When SiGe (space group P63/mmc) is calculated with DFT (PBE), the average Fermi velocity is 11.71 10⁵ m/s and the E − E(P3m1) is 306.7 meV atom⁻¹.